Calculated properties

YbCuSi (#194)
functional: r2SCAN meta-GGA
energy of formation: -0.57 eV per atom

Rb2MgSiO4 (Pc)
functional: GGA-PBE
net moment: 0.00 μB per atom

MnSO3 (manganese sulfite) (#148)
functional: r2SCAN+U fit to orders, Monte Carlo
Néel temperature by the fit to orders: 30 K

Ti4Fe3Rh (#229)
functional: GGA-PBE
volume: 13.5 Å³ per atom

K4MnO4I (#156)
functional: r2SCAN meta-GGA
largest atomic moment: 1.44 μB
magnetisation: 0.00 T
lead of parallel spins over the best other order: -1 meV per magnetic atom

Mn3FeSb4 (P-3m1)
functional: GGA-PBE
density: 7.65 g/cm³
energy above competing phases: 23 meV/atom
cohesive energy: 3.41 eV/atom
states at Fermi level: 0.61 per eV per atom

Li13Sn5 (#164)
functional: r2SCAN meta-GGA
net moment: 0.00 μB per atom

Ba2TiReO6 (P21/m)
functional: r2SCAN+U
net moment: 0.10 μB per atom

LaTl (#123)
functional: r2SCAN meta-GGA
remark: the magnetic order is undecided
largest atomic moment: 0.16 μB
magnetisation: 0.00 T
size of the spin polarisation at Fermi level: 0.0 %
lead of parallel spins over the best other order: -1 meV per magnetic atom

CaHf4O9 (#82)
functional: r2SCAN meta-GGA
energy of formation: -3.69 eV per atom

ordered Li2HfSe1.5S1.5 (#189)
functional: GGA-PBE
net moment: 0.00 μB per atom

K6MgSi8 (#148)
functional: HSE06 hybrid DFT
calculated band gap: 2.25 eV

CsCeCdSe3 (#63)
functional: r2SCAN meta-GGA
net moment: 0.00 μB per atom

Li2SiAs2 (#115)
functional: r2SCAN meta-GGA
density: 3.47 g/cm³
cohesive energy: 3.06 eV/atom

VMoCr2Ge (#38)
functional: r2SCAN meta-GGA
net moment: 0.00 μB per atom

Ag2AuIn6 (#139)
functional: GGA-PBEsol
volume: 23.5 Å³ per atom

V4Ni7Sb4 (P-42m)
functional: r2SCAN meta-GGA
volume: 14.4 Å³ per atom

Ba5SnSbI3 (Cm)
functional: r2SCAN+rVV10
volume: 44.8 Å³ per atom

FeRu2O6 (P42/mnm)
functional: r2SCAN meta-GGA
volume: 10.4 Å³ per atom

KPt2P (#194)
functional: r2SCAN meta-GGA
bulk modulus: 56 GPa

BaCrSi2O6 (#123)
functional: r2SCAN+U
energy above competing phases: 25 meV/atom

NbSiS2Br6 (#2)
functional: r2SCAN+rVV10
volume: 30.3 Å³ per atom

CuZnGaS3 (#21)
functional: r2SCAN meta-GGA
energy of formation: -0.80 eV per atom

Gd2Ni3B6 (#65)
functional: r2SCAN meta-GGA
shear modulus: 143 GPa
Young's modulus: 344 GPa